DFT results

ordered Mo₀.₅W₁.₅O₃ (space group R3) by DFT-LDA (remark: doubtful: it includes the strain energy of another functional's geometry) -> mixing enthalpy with respect to R3̄c Mo₂O₃ and R3̄c W₂O₃ -5.459 meV per atom